Computed values

At the hybrid DFT (HSE06) level, the V_O–C_O center in monoclinic zirconia (space group P21/c) (charge -1, spin 1/2, on the O site with 4 Zr at a mean 2.21 Å and the O site with 3 Zr at a mean 2.09 Å, about C1 symmetry, nucleus: Zr with 5 O at 2.11 to 2.20 Å and 1 C at 2.12 Å, 4.15 Å from the atom with the most spin) (remark: hardly checked against measurements for such a metal; much of the isotropic part may be the PAW potential's error; the isotropic part is numerically unsure by about 3 MHz; the orbital term is left out, and may be large; the isotropic part lacks core polarization) shows a ⁹¹Zr principal hyperfine coupling constant of smallest magnitude of 2.24 MHz, a ⁹¹Zr hyperfine interaction tensor eigenvalue of second-largest magnitude of -4.30 MHz and a ⁹¹Zr principal hyperfine coupling constant of largest magnitude of -16.5 MHz.